Relaxed structures from a DFT study of interstitial Ga at the 90° Shockley partial in Si (Fd-3m)

They can include metastable forms and reference structures, such as a clean host or a free molecule. Learned potentials proposed many of the starting structures, and made any amorphous part.

The defect in the dipole's cell (GaSi576, net moment 1 μB), relaxed in r2SCAN:
577
Lattice="18.8433 -18.9121 -0.0004 21.0148 18.9121 -0.0003 0 0 15.3992" pbc="T T T"
Si 16.451 -13.005 0.038
Si 23.087 -12.985 0.045
Si 18.666 -12.212 0.036
Si 25.26 -12.144 0.043
Si 11.928 -9.86 0.028
Si 18.632 -9.853 0
Si 25.236 -9.806 0.001
Si 7.478 -6.654 0.047
Si 9.708 -5.791 0.044
Si 30.657 3.428 0.027
Si 30.696 5.829 0.022
Si 32.938 6.652 0.033
Si 26.253 9.061 0.003
Si 21.79 9.843 -0.001
Si 28.492 9.861 0.029
Si 15.185 12.165 0.045
Si 21.766 12.202 0.031
Si 17.379 12.946 0.014
Si 23.978 12.996 0.041
Si 17.315 15.281 0.034
Si 21.012 -16.152 0.088
Si 16.549 -15.364 0.076
Si 9.7 -3.374 0.065
Si 5.08 -2.748 0.099
Si 38.098 -0.408 0.089
Si 35.894 0.383 0.066
Si 35.357 2.714 0.08
Si 8.645 2.901 0.13
Si 4.344 3.572 0.096
Si 23.887 15.355 0.077
Si 19.472 16.139 0.063
Si 31.968 -2.858 0.153
Si 4.75 -0.392 0.248
Si 2.495 0.403 0.169
Si 9.093 0.622 0.528
Si 32.718 -0.595 0.785
Si 11.359 0.629 1.427
Si 15.736 -0.401 1.701
Si 28.895 -0.439 1.709
Si 19.884 -3.555 1.846
Si 13.148 -3.479 1.826
Si 15.446 -2.747 1.827
Si 22.115 -2.744 1.847
Si 22.351 -0.39 1.798
Si 17.994 0.389 1.771
Si 24.582 0.418 1.78
Si 18.277 2.738 1.829
Si 11.773 2.912 1.789
Si 20.511 3.543 1.846
Si 13.987 3.596 1.812
Si 15.271 -9.878 1.923
Si 21.946 -9.845 1.924
Si 28.521 -9.79 1.88
Si 17.505 -9.081 1.917
Si 24.143 -9.03 1.92
Si 30.741 -6.779 1.886
Si 17.545 -6.713 1.881
Si 24.168 -6.685 1.887
Si 13.084 -5.861 1.879
Si 19.777 -5.916 1.88
Si 26.375 -5.898 1.875
Si 26.459 -3.555 1.85
Si 28.675 -2.806 1.874
Si 34.815 -0.584 1.89
Si 24.938 2.756 1.855
Si 27.232 3.505 1.863
Si 14.05 5.936 1.854
Si 20.628 5.901 1.879
Si 27.32 5.879 1.898
Si 16.257 6.698 1.876
Si 22.858 6.698 1.889
Si 9.684 6.805 1.869
Si 16.284 9.041 1.916
Si 22.9 9.059 1.922
Si 11.904 9.816 1.88
Si 18.485 9.835 1.921
Si 25.13 9.848 1.932
Si 17.695 -16.157 2.001
Si 19.891 -15.355 2.005
Si 19.784 -13 1.965
Si 15.275 -12.262 1.952
Si 21.982 -12.199 1.963
Si 10.811 -9.032 1.952
Si 10.828 -6.627 1.956
Si 32.93 -6.006 1.99
Si 6.324 -5.886 1.977
Si 6.255 -3.514 2.012
Si 35.113 -2.901 1.992
Si 8.474 -2.65 2.026
Si 31.727 2.666 2.007
Si 5.44 2.769 2.031
Si 34.068 3.395 1.977
Si 7.567 3.665 2.042
Si 34.052 5.81 1.957
Si 7.507 5.997 1.973
Si 29.58 6.638 1.957
Si 29.603 9.037 1.955
Si 18.46 12.185 1.956
Si 25.113 12.218 1.962
Si 20.654 12.988 1.962
Si 20.559 15.342 1.997
Si 22.751 16.146 2.01
Si 32.933 -3.681 2.101
Si 1.43 -0.406 2.092
Si 39.037 0.397 2.069
Si 5.815 0.422 2.197
Si 31.133 0.367 2.239
Si 8.093 -0.311 2.386
Si 12.373 -0.306 3.422
Si 14.664 0.403 3.601
Si 27.807 0.38 3.631
Si 12.028 -2.649 3.742
Si 19.054 -0.409 3.711
Si 25.593 -0.4 3.706
Si 21.296 0.406 3.73
Si 14.991 2.747 3.73
Si 10.771 3.761 3.74
Si 18.624 -9.861 3.846
Si 25.223 -9.822 3.848
Si 14.16 -9.063 3.843
Si 20.84 -9.063 3.842
Si 27.419 -9.044 3.807
Si 14.193 -6.681 3.807
Si 20.871 -6.705 3.808
Si 27.421 -6.724 3.798
Si 29.64 -6.047 3.798
Si 16.445 -5.914 3.801
Si 23.083 -5.898 3.806
Si 29.654 -3.741 3.79
Si 16.544 -3.55 3.76
Si 23.181 -3.545 3.773
Si 18.801 -2.761 3.767
Si 25.398 -2.753 3.766
Si 28.315 2.701 3.812
Si 21.59 2.754 3.772
Si 17.214 3.533 3.758
Si 23.845 3.554 3.784
Si 17.321 5.889 3.797
Si 23.96 5.914 3.815
Si 10.777 6.067 3.782
Si 12.995 6.743 3.784
Si 19.537 6.687 3.808
Si 26.212 6.688 3.827
Si 19.577 9.044 3.843
Si 13 9.063 3.808
Si 21.009 -16.156 3.936
Si 16.516 -15.381 3.904
Si 16.432 -13.018 3.879
Si 23.082 -12.993 3.894
Si 18.651 -12.223 3.879
Si 25.253 -12.156 3.892
Si 11.924 -9.867 3.871
Si 7.479 -6.655 3.897
Si 9.71 -5.791 3.893
Si 9.702 -3.375 3.914
Si 5.08 -2.75 3.949
Si 35.56 0.353 3.943
Si 35.304 2.718 3.9
Si 30.645 3.429 3.95
Si 4.341 3.568 3.945
Si 30.685 5.826 3.911
Si 32.932 6.642 3.883
Si 26.252 9.064 3.856
Si 15.203 9.819 3.851
Si 21.79 9.843 3.851
Si 28.492 9.86 3.882
Si 15.18 12.149 3.906
Si 21.765 12.202 3.884
Si 17.361 12.959 3.896
Si 23.978 12.995 3.892
Si 23.886 15.353 3.928
Si 19.449 16.148 3.929
Si 31.777 -2.861 3.992
Si 37.878 -0.418 3.95
Si 2.499 0.401 4.017
Si 8.646 2.9 3.979
Si 17.297 15.301 3.959
Si 4.753 -0.394 4.098
Si 31.169 -0.613 4.412
Si 9.096 0.622 4.376
Si 11.361 0.629 5.277
Si 28.955 -0.642 5.369
Si 15.732 -0.401 5.554
Si 17.988 0.389 5.628
Si 24.587 0.418 5.647
Si 11.772 2.912 5.639
Si 28.518 -9.792 5.73
Si 30.734 -6.782 5.734
Si 17.552 -6.703 5.731
Si 24.149 -6.706 5.736
Si 13.085 -5.862 5.728
Si 19.784 -5.911 5.73
Si 26.352 -5.94 5.721
Si 19.889 -3.552 5.697
Si 26.4 -3.608 5.697
Si 13.149 -3.48 5.676
Si 28.607 -2.928 5.688
Si 15.446 -2.748 5.679
Si 22.121 -2.744 5.698
Si 22.353 -0.392 5.661
Si 18.275 2.737 5.682
Si 24.932 2.76 5.713
Si 20.509 3.543 5.7
Si 27.221 3.518 5.737
Si 13.986 3.597 5.663
Si 14.048 5.936 5.706
Si 20.626 5.901 5.731
Si 16.257 6.694 5.728
Si 22.857 6.699 5.743
Si 9.684 6.804 5.72
Si 11.901 9.814 5.732
Si 17.674 -16.157 5.835
Si 19.876 -15.36 5.845
Si 13.081 -13.029 5.811
Si 19.775 -13.005 5.81
Si 15.309 -12.223 5.802
Si 21.974 -12.207 5.81
Si 15.287 -9.851 5.772
Si 21.936 -9.854 5.772
Si 17.519 -9.066 5.766
Si 10.813 -9.035 5.801
Si 24.132 -9.046 5.769
Si 10.83 -6.629 5.805
Si 32.913 -5.979 5.822
Si 6.326 -5.887 5.828
Si 34.163 3.511 5.834
Si 27.315 5.889 5.758
Si 7.506 5.996 5.823
Si 29.575 6.648 5.827
Si 16.284 9.036 5.77
Si 29.603 9.044 5.814
Si 22.9 9.06 5.773
Si 18.485 9.832 5.774
Si 25.13 9.85 5.785
Si 18.458 12.181 5.813
Si 25.114 12.218 5.813
Si 20.649 12.994 5.811
Si 20.558 15.352 5.85
Si 32.857 -3.644 5.897
Si 6.257 -3.515 5.86
Si 34.993 -2.777 5.855
Si 8.476 -2.65 5.874
Si 1.396 -0.407 5.909
Si 34.574 -0.435 5.949
Si 38.984 0.394 5.87
Si 31.93 2.676 5.868
Si 5.441 2.769 5.879
Si 7.568 3.665 5.891
Si 22.75 16.149 5.857
Si 5.822 0.423 6.042
Si 8.098 -0.311 6.235
Si 32.296 0.34 6.202
Si 12.371 -0.307 7.274
Si 28.01 0.319 7.356
Si 25.721 -0.397 7.51
Si 14.66 0.403 7.454
Si 27.422 -6.725 7.65
Si 29.648 -3.739 7.632
Si 16.547 -3.547 7.611
Si 23.191 -3.535 7.628
Si 18.807 -2.759 7.619
Si 12.028 -2.65 7.592
Si 25.411 -2.743 7.615
Si 19.056 -0.407 7.566
Si 21.301 0.404 7.588
Si 14.989 2.748 7.581
Si 28.381 2.665 7.622
Si 21.589 2.753 7.626
Si 17.211 3.532 7.61
Si 23.846 3.554 7.641
Si 10.771 3.763 7.59
Si 17.32 5.887 7.648
Si 10.777 6.069 7.634
Si 12.995 6.747 7.636
Si 16.452 -12.996 7.732
Si 23.08 -12.993 7.741
Si 18.667 -12.208 7.731
Si 25.252 -12.156 7.741
Si 11.928 -9.857 7.725
Si 18.634 -9.848 7.697
Si 25.223 -9.822 7.698
Si 14.167 -9.057 7.695
Si 20.849 -9.054 7.694
Si 27.42 -9.045 7.659
Si 14.196 -6.675 7.659
Si 20.879 -6.696 7.66
Si 29.642 -6.044 7.652
Si 16.449 -5.91 7.652
Si 23.092 -5.891 7.658
Si 9.711 -5.793 7.743
Si 30.71 5.799 7.75
Si 23.96 5.914 7.668
Si 19.536 6.686 7.659
Si 26.21 6.692 7.684
Si 32.945 6.656 7.737
Si 19.577 9.041 7.692
Si 12.998 9.069 7.661
Si 26.253 9.068 7.709
Si 15.198 9.835 7.694
Si 21.789 9.845 7.7
Si 28.493 9.863 7.738
Si 15.171 12.171 7.739
Si 21.766 12.205 7.729
Si 17.35 12.989 7.73
Si 23.978 12.998 7.739
Si 21.003 -16.154 7.777
Si 16.552 -15.356 7.761
Si 7.48 -6.653 7.75
Si 9.703 -3.376 7.764
Si 31.78 -2.875 7.838
Si 5.083 -2.746 7.794
Si 37.956 -0.401 7.817
Si 2.487 0.401 7.837
Si 35.698 0.397 7.826
Si 35.354 2.753 7.765
Si 8.646 2.901 7.829
Si 30.717 3.383 7.774
Si 4.337 3.567 7.79
Si 17.258 15.342 7.769
Si 23.891 15.357 7.773
Si 19.434 16.154 7.772
Si 4.746 -0.392 7.93
Si 31.344 -0.593 8.241
Si 9.098 0.624 8.225
Si 11.36 0.631 9.127
Si 29.084 -0.601 9.188
Si 15.731 -0.401 9.406
Si 26.438 -3.576 9.545
Si 13.148 -3.479 9.527
Si 19.898 -3.546 9.55
Si 28.654 -2.881 9.537
Si 15.446 -2.748 9.529
Si 22.403 -0.39 9.495
Si 17.988 0.388 9.481
Si 24.664 0.405 9.46
Si 18.272 2.737 9.533
Si 11.772 2.914 9.49
Si 13.985 3.6 9.514
Si 15.295 -9.842 9.624
Si 21.947 -9.843 9.624
Si 28.519 -9.788 9.583
Si 17.526 -9.059 9.618
Si 24.143 -9.033 9.62
Si 30.737 -6.769 9.591
Si 17.558 -6.696 9.582
Si 24.166 -6.689 9.588
Si 13.085 -5.861 9.58
Si 19.79 -5.905 9.582
Si 26.372 -5.914 9.573
Si 22.134 -2.739 9.552
Si 24.963 2.751 9.552
Si 20.506 3.542 9.55
Si 27.264 3.493 9.555
Si 14.047 5.94 9.557
Si 20.626 5.898 9.579
Si 27.332 5.871 9.595
Si 16.255 6.7 9.575
Si 22.854 6.7 9.592
Si 9.684 6.807 9.571
Si 16.282 9.044 9.611
Si 22.9 9.061 9.621
Si 11.901 9.824 9.587
Si 18.482 9.84 9.615
Si 25.128 9.854 9.634
Si 18.456 12.192 9.643
Si 17.702 -16.144 9.691
Si 19.897 -15.348 9.698
Si 13.095 -13.017 9.665
Si 19.789 -12.993 9.661
Si 15.321 -12.212 9.654
Si 21.985 -12.197 9.661
Si 10.815 -9.031 9.654
Si 10.829 -6.626 9.657
Si 32.923 -5.977 9.673
Si 6.324 -5.881 9.675
Si 32.872 -3.645 9.743
Si 6.258 -3.51 9.708
Si 35.011 -2.771 9.702
Si 8.477 -2.649 9.723
Si 39.063 0.412 9.718
Si 31.973 2.655 9.721
Si 5.437 2.771 9.727
Si 34.188 3.525 9.688
Si 7.564 3.666 9.74
Si 7.506 5.998 9.673
Si 29.594 6.627 9.667
Si 29.61 9.033 9.661
Si 25.114 12.222 9.66
Si 20.652 12.994 9.655
Si 20.561 15.349 9.683
Si 22.754 16.15 9.699
Si 1.446 -0.401 9.759
Si 34.684 -0.417 9.789
Si 5.817 0.424 9.881
Si 8.094 -0.31 10.078
Si 32.429 0.328 10.071
Si 12.368 -0.306 11.124
Si 28.052 0.35 11.168
Si 14.657 0.403 11.303
Si 12.026 -2.65 11.443
Si 19.073 -0.407 11.408
Si 25.759 -0.388 11.36
Si 21.327 0.401 11.422
Si 14.988 2.747 11.43
Si 10.769 3.764 11.44
Si 18.641 -9.842 11.548
Si 14.169 -9.054 11.547
Si 20.856 -9.047 11.545
Si 27.426 -9.03 11.511
Si 14.198 -6.674 11.51
Si 20.887 -6.69 11.511
Si 27.433 -6.706 11.504
Si 29.651 -6.011 11.51
Si 16.451 -5.908 11.502
Si 23.103 -5.883 11.51
Si 29.671 -3.697 11.497
Si 16.549 -3.546 11.461
Si 23.212 -3.527 11.481
Si 18.809 -2.758 11.468
Si 25.439 -2.732 11.469
Si 28.399 2.682 11.473
Si 21.597 2.752 11.469
Si 17.21 3.535 11.459
Si 23.854 3.547 11.475
Si 17.318 5.892 11.496
Si 23.963 5.91 11.51
Si 10.776 6.07 11.484
Si 19.535 6.687 11.504
Si 26.214 6.684 11.518
Si 12.993 6.752 11.488
Si 19.578 9.041 11.533
Si 12.998 9.076 11.514
Si 15.203 9.831 11.542
Si 21.789 9.844 11.547
Si 21.012 -16.149 11.634
Si 16.571 -15.345 11.615
Si 16.464 -12.987 11.584
Si 23.086 -12.986 11.594
Si 18.677 -12.201 11.582
Si 25.258 -12.148 11.593
Si 11.931 -9.855 11.578
Si 25.23 -9.813 11.55
Si 7.478 -6.65 11.595
Si 9.709 -5.79 11.593
Si 9.7 -3.374 11.615
Si 5.084 -2.746 11.643
Si 38.04 -0.398 11.65
Si 35.818 0.42 11.63
Si 35.378 2.762 11.616
Si 30.746 3.367 11.622
Si 4.344 3.573 11.644
Si 30.724 5.791 11.6
Si 32.954 6.658 11.59
Si 26.253 9.063 11.552
Si 28.491 9.866 11.577
Si 15.183 12.163 11.584
Si 21.768 12.202 11.575
Si 17.364 12.978 11.573
Si 23.98 12.997 11.588
Si 17.292 15.326 11.597
Si 23.891 15.356 11.62
Si 19.46 16.15 11.612
Si 31.816 -2.853 11.689
Si 2.521 0.409 11.691
Si 8.643 2.902 11.678
Si 4.766 -0.389 11.783
Si 31.424 -0.56 12.097
Si 9.088 0.623 12.076
Si 11.354 0.629 12.977
Si 29.018 -0.547 13.074
Si 15.735 -0.401 13.25
Si 22.408 -0.393 13.341
Si 17.993 0.39 13.32
Si 24.67 0.407 13.305
Si 11.77 2.911 13.339
Si 28.523 -9.781 13.433
Si 17.558 -6.697 13.432
Si 24.169 -6.684 13.442
Si 30.742 -6.749 13.447
Si 13.085 -5.86 13.43
Si 19.79 -5.905 13.431
Si 26.376 -5.905 13.428
Si 26.446 -3.567 13.413
Si 13.148 -3.479 13.377
Si 19.899 -3.547 13.397
Si 28.664 -2.853 13.412
Si 15.445 -2.747 13.378
Si 22.135 -2.74 13.399
Si 18.277 2.738 13.379
Si 24.955 2.753 13.395
Si 20.512 3.544 13.395
Si 27.241 3.502 13.389
Si 13.984 3.596 13.362
Si 14.048 5.936 13.403
Si 20.627 5.902 13.427
Si 27.327 5.879 13.437
Si 16.255 6.699 13.426
Si 22.858 6.697 13.438
Si 9.686 6.812 13.422
Si 11.902 9.839 13.439
Si 17.702 -16.146 13.549
Si 13.103 -13.017 13.517
Si 19.789 -12.993 13.515
Si 15.326 -12.211 13.506
Si 21.986 -12.194 13.514
Si 15.296 -9.842 13.476
Si 21.949 -9.841 13.476
Si 17.526 -9.059 13.469
Si 10.814 -9.031 13.503
Si 24.146 -9.028 13.472
Si 10.829 -6.626 13.507
Si 32.939 -5.989 13.519
Si 6.323 -5.885 13.526
Si 35.063 -2.796 13.528
Si 34.205 3.524 13.546
Si 7.508 6.001 13.524
Si 29.582 6.649 13.493
Si 16.284 9.043 13.463
Si 29.604 9.045 13.499
Si 22.9 9.059 13.469
Si 18.488 9.827 13.461
Si 25.13 9.849 13.481
Si 18.468 12.173 13.484
Si 25.113 12.218 13.511
Si 20.659 12.988 13.504
Si 20.572 15.342 13.531
Si 22.762 16.148 13.549
Si 19.897 -15.347 13.555
Si 32.924 -3.662 13.57
Si 6.254 -3.513 13.56
Si 8.473 -2.649 13.575
Si 1.476 -0.399 13.607
Si 34.846 -0.433 13.557
Si 39.111 0.417 13.563
Si 31.987 2.671 13.597
Si 5.44 2.772 13.58
Si 7.567 3.668 13.592
Si 5.812 0.425 13.745
Si 8.09 -0.31 13.936
Si 32.64 0.377 13.905
Ga 30.504 -0.701 15.013
Si 12.37 -0.306 14.972
Si 14.662 0.402 15.15
Si 27.913 0.375 15.085
Si 16.547 -3.548 15.309
Si 23.191 -3.54 15.332
Si 18.805 -2.758 15.314
Si 25.408 -2.741 15.327
Si 12.026 -2.649 15.292
Si 19.066 -0.407 15.25
Si 25.661 -0.396 15.26
Si 21.314 0.404 15.261
Si 14.991 2.747 15.278
Si 28.338 2.7 15.317
Si 21.595 2.753 15.317
Si 17.213 3.534 15.306
Si 23.853 3.549 15.324
Si 10.771 3.762 15.29
Si 17.321 5.89 15.345
Si 10.778 6.068 15.332
Si 12.996 6.745 15.333
Si 14.163 -9.059 15.396
Si 20.846 -9.056 15.395
Si 27.435 -9.016 15.361
Si 14.196 -6.677 15.359
Si 20.877 -6.699 15.361
Si 27.449 -6.687 15.355
Si 29.669 -5.969 15.368
Si 16.447 -5.911 15.351
Si 23.089 -5.892 15.36
Si 29.743 -3.627 15.376
Si 23.963 5.91 15.359
Si 19.537 6.688 15.356
Si 26.215 6.682 15.369
Si 19.577 9.045 15.389
Si 13.002 9.067 15.356
Si 15.203 9.831 15.396
